DFT results

rev-vdW-DF2 gives a (001) film of CaTiF6 (about 8 Å thick) a conduction band minimum below the vacuum level of 4.89 eV.